First-principles data

With r2SCAN+rVV10, we obtain for the etch step *Zr + *OH + HBr(g) → *Zr-Br + H2O(g) (HBr turning OH into H2O) on hydroxylated monoclinic ZrO2(-111), with 2.3 terminal OH, 2.3 bridging OH and 2.3 H2O per nm² (1.33 nm² cell) a new Zr-Br bond length in the product of 2.79 angstrom.
With G₀W₀@r2SCAN + r2SCAN relaxation energies, we obtain for P_O in cubic scandium oxide (space group Ia-3, no. 206) (remark: the host's gap may be too narrow; not converged with the cell's size; not checked against measurements) a (+3/+1) charge transition level above the VBM of 2.93 eV and a (+1/-1) charge transition level above the VBM of 3.83 eV.
Calculations on the reaction 3 Al(C2H5)3(g) + IrF6(g) → IrAl(s) + 2 AlF3(g) + 9 C2H4(g) + 9/2 H2(g) with ωB97M(2) with measured sublimation enthalpies and rev-vdW-DF2's formation energy of the solid (remark: the same calculation in ωB97M-V missed its lab check) yield an enthalpy change of the reaction at 298 K of -9.02 eV.
With transition-state theory on r2SCAN+rVV10, we obtain for the reaction C2H3O2* + H2 → AcOH + H* at a full inhibitor layer of acetic acid (bound by AcOH + OH* → C2H3O2* + H2O; 6.7 per nm²) on amorphous HfO2 with 6.7 OH per nm² (1.19 nm² cell, gas at 10 Pa) (remark: this method missed its lab check on layers' densities and losses; one patch of a glass that a learned potential made; with estimated vibrations) a k_B T² d ln k_des/dT for the gaseous product at 250 °C of 0.60 eV, a log10 of the prefactor of desorption of the gaseous product in s⁻¹ at 250 °C of 16.8 and a log10(k_des/s⁻¹) of the gaseous product at 250 °C of 11.1.
Calculations on the H_i–V_Sn center in rutile tin dioxide (charge -2, spin 1/2, about C1 symmetry, nucleus: O with 3 Sn at 2.07 to 2.08 Å, 2.65 Å from the atom with the most spin) with HSE yield a ¹⁷O isotropic hyperfine coupling constant of -11.4 MHz, an anisotropic ¹⁷O hyperfine coupling constant b (A∥ = a + 2b) of -10.9 MHz, a quadrupolar coupling constant χ of oxygen-17 of 5.88 MHz, an asymmetry parameter η of 0.10, a local spin population from Voronoi analysis of 0.058 electrons and a PAW-sphere s spin population of the atom of 0.002 electrons.
Calculations on dicarbonyl(cyclopentadienyl)(ethyl)ruthenium adsorbed on a full inhibitor layer of butanethiol (bound by BuSH → C4H9S* + ½ H2; 5.7 per nm²) on clean Ru(0001) (1.57 nm² cell, gas at 10 Pa) with transition-state theory on r2SCAN+rVV10 (remark: not checked against measurements; with estimated vibrations) yield a common logarithm of the fraction of sites occupied by the intact molecule at equilibrium at 250 °C, disregarding reactions of -10.9.
With transition-state theory on rev-vdW-DF2//r2SCAN+rVV10 (no better than guessing on published processes), we obtain for the initial uptake of MoOF4 after the inhibitor acetylacetone (enol) (100 Pa; a layer with a one-molecule gap in each cell wherever it stays) on bare W(110) versus amorphous Si3N4 with 4.3 NH2 and 4.3 NH per nm² (precursor at 10 Pa) (remark: this method missed its lab check on sticking probabilities; first steps on ideal surfaces, not a film's selectivity; one patch of a glass that a learned potential made; the slab has a lower form; this approach missed its lab check on selectivity; uptake on W(110) may be too high) a log10[uptake rate on W(110) / uptake rate on Si3N4] at 250 °C of 0.0, a log10[uptake rate on W(110) / uptake rate on Si3N4] at 400 °C of 0.1 and a log10[uptake rate on W(110) / uptake rate on Si3N4] at 550 °C of 0.2.
With PBEsol ΔSCF on r2SCAN+rVV10 geometries, we obtain for an N atom (bonded to N and C) of gaseous benzotriazole (isolated molecule) a binding energy E_b of the nitrogen 1s level with respect to the vacuum level on a scale anchored to one measured peak of 405.26 eV and a N 1s binding energy shift relative to N bonded to 3 H in gas-phase NH3 of -0.26 eV.
With optB88-vdW//rev-vdW-DF2, we obtain for a (011)-oriented surface of titanium monosilicide (TiSi) (space group Pnma, no. 62) (outer planes as cut: Ti2/Si2/Si2/Ti2 at depths of 0.0/0.8/1.4/2.2 Å, axes: 6.5 × 3.6 × 5.0 Å) (remark: not checked against measurements) a workfunction of 3.76 eV.
With r2SCAN+rVV10, we obtain for HCOOH on the (0001) face of hydroxylated hexagonal La2O3 with 10.0 OH/nm² (coverage 0.83 per nm², intact) (remark: one of several forms of this termination; the surface is metastable, as it has a lower form; at best metastable, as a reacted form is lower in r2SCAN+rVV10; a bond of the surface opens) an E_def,surf of 1.38 eV, an energy cost of distorting the adsorbate from its free geometry to its adsorbed geometry of 1.85 eV, an adsorbate-surface interaction energy E_int at the adsorbed geometry of -3.91 eV, a nonlocal vdW term of the adsorption energy of -0.26 eV, a zero-point energy change upon adsorption (ΔZPE) of 0.06 eV and a highest harmonic wavenumber of the adsorbate of 3181 cm^-1.
With LAK on r2SCAN geometries, we obtain for an O atom (bonded to 2 In, 1 Ga and 1 Zn at 1.83 to 2.35 Å) in amorphous oxide with a metal composition of In:Ga:Zn = 1:1:4 (defect-free, quenched sample 2) (remark: such values missed their lab check; a learned potential made the glass) a ¹⁷O QCC (C_Q) of -2.48 MHz.
Calculations on the Σ99 (557)[1-10] symmetric tilt grain boundary in fcc Cu with PBEsol + Landauer transport (remark: the same calculation in r2SCAN missed its lab check; a lower structure may exist; may depend on the cell's size) yield an areal resistance of 0.116 fΩ m², a mean reflection coefficient for electrons of 11.5 % and an areal Landauer conductance of 0.9871 ×10¹⁵ S/m².
Calculations on the Li–Ni pair (neutral atoms, isolated) (lowest electronic state found, classical scattering by the repulsive part of the potential, by centre-of-mass energy) with scalar-relativistic PBE0 (remark: not checked against measurements) yield a diffusion cross-section Q⁽¹⁾ at E = 100 eV of 1.42 Å², a diffusion cross-section Q⁽¹⁾ at E = 300 eV of 0.728 Å², a diffusion cross-section Q⁽¹⁾ at E = 1000 eV of 0.301 Å² and a diffusion cross-section Q⁽¹⁾ at E = 3000 eV of 0.117 Å².
Calculations on dissociative ionization of gaseous InOCl into InCl + O⁺ + 2 e⁻ by electron impact with r2SCAN-D4//ωB97X-D3(BJ) (remark: not checked against measurements) yield a thermochemical threshold at 0 K of 16.06 eV.
Calculations on an ordered monolayer of the thiol C6H6S (R-SH → RS* + ½ H2, R = phenyl) on clean Ag(111) with optB88-vdW on rev-vdW-DF2 geometries (remark: not checked against measurements; without the metal adatoms that real thiolates bind; a small difference, which magnifies errors) yield an energy change per molecule added on taking the packing density from 3.47 to 3.97 per nm² (negative if energy is released) of -1.1 eV and an energy change per molecule added on taking the packing density from 3.97 to 4.63 per nm² (negative if energy is released) of -1.1 eV.
Calculations on the gas-phase oxidative addition Ru(C2H5)Cp(CO) + HI → RuH(C2H5)CpI(CO) with ωB97X-D3(BJ) yield a ΔS‡(298 K, 1 bar) relative to separated reactants on the singlet surface of -133.3 J/(mol K) and a ΔZPVE from the separated reactants to the singlet TS of 4.8 kJ mol⁻¹.
Calculations on the adsorbed Ta(CO) species on the N-terminated (10-11) facet of ε-phase TaN with optB88-vdW//rev-vdW-DF2 (remark: the same calculation in rev-vdW-DF2 missed its lab check) yield a formation energy relative to Ta(s), CH4(g), H2O(g) and H2(g) of 1.20 eV.
Calculations on the H3PO4-assisted aqueous reaction Si(OSiH3)2(OH)-NHSiH3 + H2O (Si–N cleavage, Si oxynitride cluster model) (3 further explicit waters, etchant at 1 mol/L, associative path) with LC-ωPBE-D3(BJ)/SMD//B3LYP-D4 (remark: this method missed its lab check; ωB97M-V's Si-N barriers are far below those from measured etch rates) yield a free energy of activation ΔG_act (25 °C, max. rise from reactants or any prior minimum) of 56.4 kJ mol⁻¹ and a log₁₀(k_TST/s⁻¹) per bond (25 °C, [etchant] = 1 M) of 2.9.
Calculations on the reaction NH2* + BuSH → SBu* + NH3 (BuSH = butanethiol) on AlN(0001) with a mixed 3:1 NH2:NH3 termination, one group on every top Al atom (1.00 nm² cell) with HSE06-D3(BJ)//r2SCAN+rVV10 (remark: not checked against measurements; the polar slab has an unscreened field) yield a ΔE, separated reactants → adsorbed products of -0.24 eV, a ΔE_r for non-interacting reactants going to non-interacting products of 0.03 eV and an energy cost of desorbing the volatile by-product of 0.28 eV.
With PBEsol on HSE06 geometries, we obtain for V_Ga in gallium arsenide (GaAs) (charge -2, spin 1/2, about C3v symmetry, nucleus: Ga with 4 As at 2.45 to 2.46 Å, 6.21 Å from the atom with the most spin, mean of 3 alike) (remark: sensitive to the k-mesh) a local spin population from Voronoi analysis of 0.007 electrons.
With CCSD(T) with measured sublimation enthalpies and rev-vdW-DF2's formation energy of the solid, we obtain for the reaction MoCl5(g) + Si2Cl6(g) + 11/2 H2(g) → MoSi2(s) + 11 HCl(g) an enthalpy change of the reaction at 298 K of 1.61 eV.
With r2SCAN+rVV10, we obtain for wurtzite-type Ga0.75Sc0.25N with aluminum substituted on 8.33% of the cation sites (stress-free, one quasi-random Ga32Sc12Al4N48 cell) an ECN(N) of 3.9 and a mean N bond length of 1.973 angstrom.
With r2SCAN-D4//ωB97X-D3(BJ), we obtain for gas-phase dissociative attachment (e + Fe(OAc)2 → OAc⁻ + Fe(OAc)) (remark: not checked against measurements; a ground state's spin is unsure) a thermochemical threshold at 0 K of 1.64 eV.
Calculations on an O atom (of a hydroxyl; neighbours In at 2.12 Å (which has 5 O), In at 2.40 Å (5 O); H at 0.979 Å; 0.98 Å from the defect) at interstitial H (charge +1; as a hydroxyl; nearest metals In at 2.6 Å, In at 2.6 Å, In at 3.0 Å, Ga at 3.0 Å and Zn at 3.3 Å) in amorphous InGaZnO4 of low density (4.75 g/cm³) with HSE06 on r2SCAN geometries (remark: such values missed their lab check; a learned potential made the glass; the sign means little, as η is near 1) yield a ¹⁷O QCC (C_Q) of 5.84 MHz and an electric field gradient asymmetry parameter of 0.96.
Calculations on the gas-phase reaction TaCl2 → TaCl + Cl with ωB97M(2)//PBE0-D3(BJ) (remark: a ground state's spin is unsure; spin-orbit coupling is treated only roughly; the program warned about an electronic state) yield a bond dissociation enthalpy at 298 K of 531.7 kJ mol⁻¹.
With HSE, we obtain for Y-Mo co-doped m-ZrO2 (P21/c), 12.5 cat% Y and 6.25 cat% Mo (stress-free, one quasi-random Zr26Y4Mo2O64 cell) (remark: not checked against measurements) a smallest of the three pseudocubic lattice parameters of 5.176 angstrom, an intermediate edge length of the pseudocubic cell of 5.210 angstrom and a longest pseudocubic lattice parameter of 5.361 angstrom.
Calculations on the reaction Zr* + 4 F* + 4 Hhfac(g) → Zr vacancy + Zr(hfac)4(g) + 4 HF(g) at a top Zr atom (originally bonded to already come out onto the surface, 6.4 Å from its site, and has 6 F) on F-terminated m-ZrO2(-111) (18.0 F nm⁻²) (in a rebuilt form of the surface, 1.33 nm² cell) with HSE06-D3(BJ)//r2SCAN+rVV10 (remark: r2SCAN+rVV10 missed its lab check on which materials etch; the surface has many rebuilt forms, and lower ones may exist; the surface is metastable, as it has a lower form) yield an overall reaction energy per removed atom of 2.05 eV.
With r2SCAN on r2SCAN+rVV10 geometries, we obtain for the reaction Si-N + H2 → Si-H + H-N of one molecule with one Si-N bond in amorphous hydrogenated silicon-rich nitride (SiN:H) with 13 atomic percent hydrogen (simulation cell Si52N56H16) (lowest found in a search over such bonds) (remark: the same calculation in r2SCAN+rVV10 missed its lab check on reaction energies; the glass is a bond-switching model) an energy of the product minus that of the free molecule plus the empty glass of -0.64 eV.
Calculations on Ga on Rh's site at the antiphase boundary on (110) in RhAl (space group Pm-3m) (with a shift of 1/2[1-11], after sliding sideways from the ideal structure) with r²SCAN (remark: not checked against measurements) yield a ΔE_seg (site adjacent to the fault plane, nearest position, negative = segregation favored) of -1.469 eV.
Calculations on gaseous WF6(NHMe2) (name: (dimethylamine)hexafluorotungsten) with ωB97X-D3(BJ) yield a ZPVE of 3.084 eV.
With rev-vdW-DF2, we obtain for an antiparallel bilayer of SnSe2 sliding from AbC AcB to AbC BaC stacking (at -4% biaxial strain, sites lettered from the bottom, anions in capitals) (remark: not checked against measurements) a lattice constant (fixed at the monolayer value under this strain) of 3.685 angstrom, a change in the potential step ΔV = V(vacuum above) − V(vacuum below) of -39.1 mV, a switchable vertical polarization in 2D (half the absolute difference in areal dipole density between the two states) of 0.173 pC/m, a monolayer C11^2D of 83.8 N/m and a monolayer C12^2D of 25.5 N/m.
With PBEsol on HSE06 geometries, we obtain for the N_O–N_O center in α-quartz silica (charge +1, spin 1/2, about C1 symmetry, nucleus: O with 2 Si at 1.59 to 1.63 Å, 2.74 Å from the atom with the most spin) a ¹⁷O isotropic hyperfine coupling constant of -5.52 MHz, an anisotropic ¹⁷O hyperfine coupling constant b (A∥ = a + 2b) of -2.84 MHz, a quadrupolar coupling constant χ of oxygen-17 of -5.08 MHz and a local spin population from Voronoi analysis of 0.017 electrons.